Simulation summary

Q: What does PBEsol, quasi-harmonic to first order give for Al3WSc2 [R-3m]?
A: The mean linear thermal expansion at 300 K by PBEsol is 9.0 10⁻⁶/K, the mean linear thermal expansion from 300 to 1000 K by PBEsol is 9.8 10⁻⁶/K, the mean Grüneisen parameter at 300 K by PBEsol is 1.45 and the thermal pressure coefficient at 300 K by PBEsol is 3.10 MPa/K.